Computed values

cubic C (Fd-3m), biaxial ε∥ = +3%, (001) plane by LDA → lowest optical phonon at the zone centre (negative if imaginary) 1254 cm⁻¹